DFT results

am-Al$_2$O$_3$ with 7.2 F per nm² of surface, ligand transfer F* + Hacac → acac* + HF, which hands acac to a top Al atom (originally bonded to 2 O and 2 F), 1.11 nm² cell | rev-vdW-DF2//r2SCAN+rVV10 (remark: not checked against measurements; one patch of a glass that a learned potential made; the surface is metastable, as it has a lower form) | binding energy of the reactant on the surface before reaction (negative if bound): -1.58 eV | ΔE$_{rxn}$ (separated reactants → separated products): -0.45 eV | energy of reaction from the isolated reactants to the adsorbed products, without desorption: -0.34 eV | reaction energy of the product desorption step: -0.10 eV | overall reaction energy for the lowest-energy surface structure found, separated reactants to separated products: -0.60 eV
H-terminated Si(100)-(2×1), one H per dimer atom, etch step (*Si)2(*SiH)SiH + HCl(g) → (*Si)(*SiH)SiHCl + *SiH (HCl breaking the Si-Si back bond), 1.18 nm² cell | HSE06-D3(BJ)//r2SCAN+rVV10 (remark: not checked against measurements) | binding energy of the reactant on the surface before reaction (negative if bound): -0.22 eV | energy of the product relative to the separated reactants: -0.19 eV
bare GaN(10-10), etch step *NH + HF(g) → F (on 1 Ga) + *NH-H (HF splitting its H-F bond; once the site has reacted with 1 HF), 0.99 nm² cell | RPBE//r2SCAN+rVV10 (remark: not checked against measurements) | initial-state adsorption energy E$_{ad}$ (negative for binding): -0.67 eV | energy change on forming the product from the separated reactants: -0.95 eV
β-Si$_3$N$_4$(0001) substrate with reactive-site densities of 6.0 NH$_2$/nm² and 6.0 NH/nm², reaction N-SiH(NMe2)2* + NH3 → N-SiH(NH2)(NMe2)* + HNMe2 (co-reactant's ligand exchange; following N-H* + SiH(NMe2)3 → N-SiH(NMe2)2* + HNMe2; the grafted Si is bonded to one NH of the surface), 1.50 nm² cell | RPBE//r2SCAN+rVV10 (remark: not checked against measurements) | pre-reaction adsorption energy, negative when bound: -0.01 eV | ΔE$_{rxn}$ from the separated reactants to the separated products: -0.21 eV | reaction energy at the most stable site found, from separated reactants to separated products: -0.32 eV | energy of reaction from isolated reactants to adsorbed products, before any product desorbs: -0.01 eV | E$_{des}$ (product): -0.20 eV
α-cristobalite SiO$_2$(101) with 4.9 single Si-OH groups per nm², etch step (*NH)3SiF + H(g) → (*NH)2SiF• + *NH2 (H• breaking the Si-N back bond, from the N side; NH in place of three of the site's O neighbours), 1.63 nm² cell | RPBE//r2SCAN+rVV10 (remark: not checked against measurements) | binding energy of the reactant on the surface before reaction (negative if bound): 0.09 eV | energy of the product relative to the separated reactants: 0.37 eV
otherwise H-terminated Si(110), reaction BH3(g) → BH2* + H* (dissociative adsorption) at two bonded surface atoms (bare Ge and bare Ge), 1.25 nm² cell | HSE06-D3(BJ)//r2SCAN+rVV10 (remark: not checked against measurements) | pre-reaction adsorption energy, negative when bound: -1.29 eV | E(product) − E(separated reactants): -1.54 eV
H-precovered Si(001)-(2×1), reaction site excepted, with one C atom in the subsurface directly under the site, reaction SiHCl3(g) → SiHCl2* + Cl* (dissociative adsorption) at the two atoms of one dimer (bare Si and bare Si), 2.36 nm² cell | r2SCAN+rVV10 (remark: not checked against measurements) | pre-reaction adsorption energy, negative when bound: -0.40 eV | E(product) − E(separated reactants): -2.61 eV
Ge(100)-(2×1):H with one H per dimer atom, etch step (*Ge)2(*GeH)GeH + HCl(g) → (*Ge)2GeHCl + *GeH2 (HCl breaking the Ge-Ge dimer bond), 1.28 nm² cell | HSE06-D3(BJ)//r2SCAN+rVV10 with a ωB97M-V cluster correction (remark: not checked against measurements) | initial-state adsorption energy E$_{ad}$ (negative for binding): -0.16 eV | energy change on forming the product from the separated reactants: -0.61 eV
hydroxylated monoclinic HfO2(001), with 7.6 bridging OH per nm², reaction O-H* + Si2Cl6 → O-Si(SiCl3)Cl2* + HCl (first ligand exchange; SiCl3 = trichlorosilyl), 1.06 nm² cell | rev-vdW-DF2//r2SCAN+rVV10 (remark: not checked against measurements) | pre-reaction adsorption energy, negative when bound: -1.79 eV | reaction energy at the most stable site found, from separated reactants to separated products: -1.59 eV